Computed values

Formula	Space group	System	Theory	Remark	Result
SrMgAu10	Pmmm	-	r2SCAN meta-GGA	-	interband ε_2 at 3 eV 7.6; interband ε_2 at 5 eV 4.4
NiPa₂O₆	Pnnm	-	r2SCAN+U	-	ΔE_hull 84 meV atom⁻¹; crystallographic density D_x 7.67 g/cc; formation energy per atom including spin-orbit coupling -3.289 eV/atom
ZrNb₂B₆	P6/mmm	-	r2SCAN meta-GGA	-	volume-normalized absorption cross section of a small nanosphere in water (400–700 nm) 21 μm²/μm³; volume-normalized absorption cross section of a small nanosphere in water (700–1350 nm) 3.8 μm²/μm³
Pd₃Ag₄Au	Immm	-	r2SCAN meta-GGA	-	unscreened Drude ħω_p 6.30 eV; lowest principal unscreened plasma frequency 6.02 eV; −ε′/ε″ (633 nm) 0.63; total solar absorptance of an opaque surface 32 %; visible light transmittance of a 10 nm film 33 %; energy width ΔE of the hyperbolic window 0.00 eV
CaYIn	P6₃/mmc	-	r2SCAN meta-GGA	-	occupation n_4d per Y atom 2.1; barycentre of the filled part of the Y 4d band referenced to the Fermi energy -1.46 eV; occupation n_5s per In atom 1.3; barycentre of the filled part of the In 5s band referenced to the Fermi energy -5.56 eV; occupation n_5p per In atom 3.1; barycentre of the filled part of the In 5p band referenced to the Fermi energy -1.47 eV
Zr₂AgZn₂	P4/mbm	-	r2SCAN meta-GGA	-	interband ε_2 at 0.5 eV 40; interband ε_2 at 0.75 eV 39; interband ε_2 at 1 eV 31; interband ε_2 at 1.25 eV 27; interband ε_2 at 1.5 eV 28; interband ε_2 at 2 eV 19
RbNi(CO₃)₂	C2/c	-	r2SCAN+U	-	highest spin moment in any atom-centred sphere 1.66 μB
CuPS₄	C2/c	-	r2SCAN+rVV10	-	G-modulus 7.4 GPa; Young modulus 19.5 GPa; Poisson's ratio ν 0.31; crystallographic density D_x 2.56 g/cc; bulk modulus −V(∂P/∂V) 11.1 GPa; universal elastic anisotropy (A_U) 21
LaNiRhP₂	P4/nmm	-	r2SCAN meta-GGA	metallic, and in good metals electrons carry most of the heat	bulk modulus divided by modulus of rigidity 1.88; longitudinal speed of sound 5.85 km s⁻¹; transverse speed of sound 3.27 km s⁻¹; average sound velocity 3.64 km s⁻¹; Debye temperature (Θ_D) 429 K; minimum phonon thermal conductivity 1.1 W/(m·K)
Ti₃Si	Cmcm	-	r2SCAN meta-GGA	-	11 component of the elastic stiffness tensor in Voigt notation 198 GPa; 12 component of the elastic stiffness tensor in Voigt notation 93.7 GPa; 13 component of the elastic stiffness tensor in Voigt notation 97.6 GPa; 22 component of the elastic stiffness tensor in Voigt notation 243 GPa; 23 component of the elastic stiffness tensor in Voigt notation 78.2 GPa; 33 component of the elastic stiffness tensor in Voigt notation 265 GPa
Cs₂CuRuCl₆	P3̄m1	Mössbauer hyperfine parameters of 99Ru	r2SCAN+rVV10	-	Ru IS vs. Ru metal -0.72 mm/s; ruthenium nuclear quadrupole coupling e²Qq 1.18 mm/s; EFG V_zz (Ru) 15.2 ×10²¹ V/m²; asymmetry parameter η of the Ru EFG tensor 0.00
ZnGaAlTe₂Se₂	C2	-	r2SCAN+rVV10	-	EFG V_zz (Zn) -1.06 ×10²¹ V/m²; asymmetry parameter η of the Zn EFG tensor 0.47; Zn quadrupolar coupling constant C_Q (absolute value) 3.11 MHz; maximum zinc nuclear quadrupole resonance (NQR) frequency 0.897 MHz; EFG V_zz (Ga) -1.06 ×10²¹ V/m²; asymmetry parameter η of the Ga EFG tensor 0.39
AgNiPdF₆	P4₂nm	-	r2SCAN+U	-	D(E_F) 0.18 per eV per atom
NaLuPdO₃	C2/m	-	r2SCAN meta-GGA	-	effective hole mass along the crystallographic c axis 0.45 m_e; hole eff. mass (b direction) 2.7 m_e
CrFeAl₂	Fm3̄m	-	r2SCAN + SOC	-	spin magnetisation 0.76 T
Na(H₃PO₄)(HSO₄)	P2₁	-	r2SCAN meta-GGA	-	E_g (r2SCAN, no SOC) 6.63 eV
Pb₃O₂Br₂	Pnma	-	r2SCAN+rVV10	-	occupation n_6s per Pb atom 1.8; centroid of the occupied Pb 6s PDOS (E_VBM = 0) -5.87 eV; occupation n_6p per Pb atom 1.1; centroid of the occupied Pb 6p PDOS (E_VBM = 0) -2.51 eV; occupation n_2p per O atom 4.9; centroid of the occupied O 2p PDOS (E_VBM = 0) -2.23 eV
Ni₂Mn₃O₈	C2/m	-	r2SCAN meta-GGA	-	avg. spin mag. moment per Ni (own + induced) 1.88 μB
Y₄BiAs₂Se	P2/m	-	r2SCAN+rVV10	-	interband ε_2 at 3 eV 9.9; interband ε_2 at 5 eV 9.2
Ho2Zn17	R-3m	-	r2SCAN meta-GGA	-	average Bader volume of Ho 17.2 Å³; average Bader volume of Zn 15.1 Å³
Cs₅Cr₂S₆	P1	-	r2SCAN+rVV10	-	atomic volume 33.6 Å^3/atom
ThRh₂Ge₂	I4/mmm	-	r2SCAN meta-GGA	-	plasma frequency ω_p 3.75 eV; RMS Fermi velocity 3.83 ×10⁵ m/s; resistivity–mean free path product (ρλ) 14.8 ×10⁻¹⁶ Ω m²; minimum plasma frequency 3.25 eV; plasma frequency along the direction where it is highest 4.59 eV; product of bulk resistivity and mean free path (ρ_0λ) along the optimal axis 11.1 ×10⁻¹⁶ Ω m²
WNi₆Zn	P4/mmm	-	r2SCAN meta-GGA	-	occupation n_5d per W atom 5.1; barycentre of the filled part of the W 5d band referenced to the Fermi energy -4.14 eV; occupation n_3d per Ni atom 8.9; barycentre of the filled part of the Ni 3d band referenced to the Fermi energy -2.32 eV; occupation n_3d per Zn atom 10; barycentre of the filled part of the Zn 3d band referenced to the Fermi energy -7.47 eV
NaLi₅Sn₄	R3m	-	r2SCAN meta-GGA	-	reflectivity for light of wavelength 450 nm 47 %; reflectivity for light of wavelength 550 nm 43 %; reflectivity for light of wavelength 633 nm 39 %; reflectivity for light of wavelength 650 nm 39 %
Ru₄AuAl₅	P4/mmm	Mössbauer hyperfine parameters of 99Ru	r2SCAN meta-GGA	-	average Mössbauer isomer shift (IS) referenced to ruthenium metal -0.43 mm/s
Y₄SbAsS₂	P2/m	-	r2SCAN meta-GGA	-	As quadrupolar coupling constant C_Q (absolute value) 15.1 MHz; maximum arsenic nuclear quadrupole resonance (NQR) frequency 7.56 MHz
Mg₄Co₇Sb₆	Im3̄m	-	r2SCAN meta-GGA	-	unscreened Drude ħω_p 1.65 eV; lowest plasmon excitation energy 17.37 eV; total solar absorptance of an opaque surface 47 %; visible light transmittance of a 10 nm film 24 %; mean interband ε″ (800–2500 nm) 30
Y₃Ga₂	I4/mcm	-	r2SCAN meta-GGA	-	enthalpy of formation -0.65 eV/atom
MgGaTe₃	P2₁/m	-	r2SCAN+rVV10	-	interband ε_2 at 0.5 eV 4.3; interband ε_2 at 0.75 eV 0.92; interband ε_2 at 1 eV 0.48; interband ε_2 at 1.25 eV 0.64; interband ε_2 at 1.5 eV 0.89; interband ε_2 at 2 eV 1.2
YNi₂Al₉	I4₁/amd	-	r2SCAN meta-GGA	metallic, and in good metals electrons carry most of the heat	bulk modulus divided by modulus of rigidity 2.62; longitudinal speed of sound 6.39 km s⁻¹; transverse speed of sound 3.21 km s⁻¹; average sound velocity 3.60 km s⁻¹; Debye temperature (Θ_D) 429 K; minimum phonon thermal conductivity 1.1 W/(m·K)
SnW(PO₄)₂	C2/m	-	r2SCAN+U	-	hole effective mass at 2 degrees from the crystallographic a direction 4.9 m_e; hole eff. mass (b direction) 6.5 m_e; m_h at 2° to the (001) plane normal 11 m_e
CsTlTiBr₆	P312	-	r2SCAN+rVV10	-	electron effective mass for density of states calculations 19 m_e; 300 K effective density of conduction-band states N_C 2.1e+21 cm⁻³; energy separation between the two lowest conduction bands 0.00 eV; effective mass of a hole (m*_h) 4.1 m_e; hole density-of-states effective mass 4.9 m_e; N_V (300 K) 2.7e+20 cm⁻³